First-principles data

Calculations on Ta2NbN3 (P3, no. 143) with DFT (PBE) yield a density of electronic states g(E) within roughly 0.4 eV on either side of the Fermi level of 0.114 states/eV per atom.
Calculations on Ta substituting for Zr (TaZr) (site 3 of 3) in Hf2Zr3NbN6 (P3m1, no. 156) (dopant: Ta, 16.7%) with DFT (r2SCAN) yield a density of electronic states g(E) within roughly 0.4 eV on either side of the Fermi level of 0.263 states/eV per atom.